Calculated properties

Compound; Case; Theory; Remark; Solute segregation energy, referenced to a substitutional site in bulk Cu (negative values favour segregation) [eV]
Zn at the Σ9 (221)[1-10] symmetric tilt grain boundary in fcc Cu; substituting for Cu 3.4 Å from the boundary plane, one solute atom per 0.77 nm²; r²SCAN; this method missed its lab check; 0.01